Computed values

Task: estimate the SCAN+rVV10 result for Pt in Fm-3m (+3% uniaxial deformation along [111]).
Answer: density of states within about 0.2 eV of the Fermi level 1.538 states/eV per atom, mean Fermi velocity 4.802 10⁵ m/s, Drude plasma energy (mean over directions) 9.382 eV, Drude plasma energy (in the basal plane) 9.716 eV, Drude plasma energy (along c) 8.673 eV and resistivity times mean free path, ρλ (mean over directions) 3.616 10⁻¹⁶ Ω m²
Experiment gives unstrained Pt (Fm-3m) a plasma energy of 6.6 eV (300 K, infrared Drude fit) and a plasma energy of 5.1 eV.

Task: estimate the LDA result for Ge2 Ta1 Ti1 in Pmmm.
Answer: density of states within about 0.2 eV of the Fermi level 0.683 states/eV per atom and mean Fermi velocity 4.030 10⁵ m/s

Q: What does OFR2 give for Au2 Zr1 in I4/mmm (at the lattice parameters of NbAu2)?
A: The density of states within about 0.2 eV of the Fermi level is 0.729 states/eV per atom and the mean Fermi velocity is 6.223 10⁵ m/s.

Q: What does LDA give for Au1 Zn2 Zr1 in P4/mmm?
A: The density of states within about 0.2 eV of the Fermi level is 0.761 states/eV per atom and the mean Fermi velocity is 4.545 10⁵ m/s.

Q: What does PBEsol give for Ga2 La1 Pd1 Si1 in Imm2?
A: The density of states within about 0.2 eV of the Fermi level is 0.253 states/eV per atom, the shear modulus (Hill average) is 47.88 GPa, the Young's modulus (Hill average) is 124.8 GPa, the Drude plasma energy (mean over directions) is 3.804 eV, the resistivity times mean free path, ρλ (mean over directions) is 22.45 10⁻¹⁶ Ω m² and the Poisson's ratio (Hill average) is 0.304.

Task: estimate the HSE06 result for L12 Ni3Mn in Pm-3m.
Answer: density of states within about 0.2 eV of the Fermi level 0.270 states/eV per atom, spin polarisation near the Fermi level -41.36 % and largest spin moment on one atom 3.949 μB
In the lab, Ni3Mn (Pm-3m) shows an ordered moment of 3.2 μB (for Mn, ordered alloy).

Task: estimate the r2SCAN result for B2 Ga2 P5 Sb1 in R3m (1.5 GPa).
Answer: density of states within about 0.2 eV of the Fermi level 0.228 states/eV per atom

Task: estimate the WC result for Hf1 Ni1 Si4 in R-3m (at the lattice parameters of TiNiSi4) (remark: doubtful: the average over energy may be far from the value at the Fermi level itself, and can even change the other way).
Answer: density of states within about 0.2 eV of the Fermi level 0.300 states/eV per atom